We ran DFT-HSE06 on a (001) film of Ti3SiC (about 12 Å thick (on the ordered crystal's own axes), with Hf for the outermost Ti) and found that its D(E) averaged from about 0.2 eV below to about 0.2 eV above E<sub>F</sub> is 0.484 states/eV per atom.
When the (110) surface of VRuRhZn (F-43m) (4.2 Å film) is calculated with DFT-r2SCAN, the average distance from each atom to its closest neighbor is 2.349 Å, the slab thickness between the outermost nuclei is 2.766 Å and the smallest interatomic separation is 2.194 Å.
We ran DFT-PBEsol on a neutral Se vacancy (next to 1 Ga and 3 Zn) in CuZn2GaSe4 (R3m) (32-atom cell) and found that its avg. 1NN radial relaxation around the defect (+ outward, − inward) is -0.512 Å and its maximum host-atom displacement is 1.398 Å.
We ran DFT-r2SCAN on a (010)-oriented surface of copper bismuth oxide (CuBiO<sub>2</sub>) (#12) (7.2 Å film) and found that its specific surface energy is 0.29 J m-2.
When the (010) surface of Cr5MnRh6 (Cmmm) (5.6 Å film) is calculated with SevenNet-l3i5 (machine-learned potential) (remark: not the ground state), the specific surface energy is 1.85 J m-2.
We ran DFT-r2SCAN on cobalt monosilicide (#12) and found that its cell volume per atom is 11.5 Å³ per atom.
We ran DFT-HSE06 on a Si<sub>As</sub> center in Al<sub>3</sub>AsP<sub>2</sub> (#156) (1 in 4) (remark: doubtful) and found that its calculated largest energy gap near the Fermi level is 1.262 eV.
When a Na<sub>Pd</sub><sup>0</sup> center in a sheet of sodium hexachloropalladate(IV) (36-atom cell) is calculated with DFT-r2SCAN, the M<sub>tot</sub> per cell is 3 Bohr magnetons and the highest spin magnetic moment among all atomic sites is 0.383 Bohr magnetons.